We ran r2SCAN+rVV10 on Ti5TaRu6 (Immm) (remark: doubtful: the average over energy may be far from the value at the Fermi level itself, and can even change the other way) and found that its electronic DOS in a window of about ±0.4 eV centered on the Fermi energy is 0.374 states/eV per atom.
When Cd substituting for Cu in PtCu3 (Pm-3m) (1 in 24) is calculated with optB88-vdW, the electronic DOS in a window of about ±0.4 eV centered on the Fermi energy is 0.457 states/eV per atom.
When neutral germanium on the scandium site (next to 3 As and 3 Te) in Sc6GeAs2Te3 (P-1) (simulation box of 36 atoms) is calculated with DFT-PBEsol, the electronic DOS in a window of about ±0.4 eV centered on the Fermi energy is 0.346 states/eV per atom.
We ran r2SCAN+SOC on HfRhAl (Pnma) and found that its electronic DOS in a window of about ±0.4 eV centered on the Fermi energy is 0.462 states/eV per atom.
When Mn4CoNi15 (P4/mmm) is calculated with DFT-r2SCAN, the electronic DOS in a window of about ±0.4 eV centered on the Fermi energy is 0.679 states/eV per atom, the spin polarization near EF is -46.39 % and the largest local magnetic moment (spin contribution) is 3.651 μB.
We ran DFT-PBEsol on B substituting for N (next to 3 Hf and 3 Zr) in Hf2Zr2VN5 (R-3m) (1 in 20) (remark: doubtful: the cells may differ in a second way, such as a distortion that only some of them made, so their differences needn't come from the stated change) and found that its electronic DOS in a window of about ±0.4 eV centered on the Fermi energy is 0.363 states/eV per atom.
When Ba2Nb5O9 (P4/mmm) is calculated with mBEEF, the electronic DOS in a window of about ±0.4 eV centered on the Fermi energy is 0.173 states/eV per atom.
We ran SOGGA11 on RhAl3 (Cmcm) and found that its electronic DOS in a window of about ±0.4 eV centered on the Fermi energy is 0.208 states/eV per atom.